m-HfO2, silicon-aluminum pair (Si(Hf)–Al(Hf)), charge 0, spin 1/2, about C1 symmetry, nucleus: Hf with 7 O at 2.05 to 2.20 Å, 2.2 Å from the atom with the most spin
functional: r2SCAN on HSE06 geometries
remark: a lower, rearranged state exists; the isotropic part lacks core polarization
Hf-177 isotropic HFCC: -17.2 MHz
¹⁷⁷Hf anisotropic hyperfine parameter b (A∥ = a + 2b): -0.91 MHz